SiO2(101) (α-cristobalite, 4.9 single silanols/nm²), reaction O-Si(OEt)3* + N2H4 → O-Si(OEt)2(NHNH2)* + EtOH (co-reactant's ligand exchange; following O-H* + Si(OEt)4 → O-Si(OEt)3* + EtOH; the grafted Si is bonded to one O of the surface), calculated in a cell of 1.63 square nanometers; RPBE//r2SCAN+rVV10 (remark: r2SCAN+rVV10 missed its lab check on barriers; a higher saddle may lie on the way); transition-state energy above the adsorbed reactants 1.44 eV; energy of the transition state with respect to the infinitely separated reactants 1.17 eV; reverse activation energy relative to the adsorbed products 0.82 eV; largest energy rise from any state to any later state along the reaction coordinate, including product desorption 1.44 eV
otherwise Cl-covered Si(001)-2×1, reaction GeH3SiH3(g) → GeH2SiH3* + H* (dissociative adsorption) at the two atoms of one dimer (bare Si and bare Si), 2.36 nm² cell; HSE06-D3(BJ)//r2SCAN+rVV10 (remark: r2SCAN+rVV10 missed its lab check on barriers); transition-state energy above the adsorbed reactants 0.28 eV; energy of the transition state with respect to the infinitely separated reactants -0.67 eV; reverse activation energy 2.06 eV
Ge(110) with one F on each top Ge atom, etch step (*Ge)(*GeF)2GeF + MeOH(g) → (*Ge)(*GeF)2Ge(OCH3) + HF(g) (MeOH replacing F), simulation cell with a 1.36 nm² cross-section parallel to the surface; HSE06-D3(BJ)//r2SCAN+rVV10 (remark: r2SCAN+rVV10 missed its lab check on barriers); ΔE‡ relative to the adsorbed state 0.65 eV; E_TS relative to the separated reactants 0.00 eV; E_a,rev (from an intermediate) 0.39 eV; maximum energy climb along the path through desorption, from any state to a later one 0.65 eV